DFT results

At the DFT (LDA) level, Sc2BiAlO6 (R3) (remark: doubtful: it includes the strain energy of another functional's geometry) shows a formation energy per atom of -3.0 eV per atom.
At the PBE0@PBE level, AlGaLaO₆Y (R3) (ε_biax = +3% in the (0001) plane, all other strains zero) shows a theoretical E_gap of 6.0 eV.
According to LAK, HfN₃TiZr (P3m1) (uniaxially strained by +2% along [0001]) has a theoretical E_gap of 0.0 eV.
According to DFT (PBEsol), hexagonal dicobalt germanide (under 4.5 GPa) has an average volume per atom of 11 Å3/atom.